{"formula": "PrUTe₆", "sg": "Amm2", "xc": "r²SCAN+rVV10", "remark": "4f moments left out", "net moment [μB/atom]": 0.00}
{"formula": "Y8TiV7O32", "sg": "I-4", "xc": "B3LYP", "remark": "the magnetic order is undecided", "net moment [μB/atom]": 0.02}
{"formula": "Sr2Au3Ge5", "sg": "Ibam", "xc": "r2SCAN", "net moment [μB/atom]": 0.00}
{"formula": "NiAsS3", "sg": "C2/m", "xc": "r²SCAN+rVV10", "net moment [μB/atom]": 0.00}